DFT results

BaSr3Au2O in Immm was studied in PBEsol, where its cell volume per atom equals 29.2 Å³ per atom.
Within SevenNet-0 (machine-learned potential), YHf2Rh3 in P4/mmm is found to have a cell volume per atom of 18.6 Å³ per atom.